At the r2SCAN with HSE06 band edges level, Au3Sr on amorphous HfSiO4 (remark: a learned potential made the glass; doubtful) shows a p-type Schottky barrier height of 5.02 eV.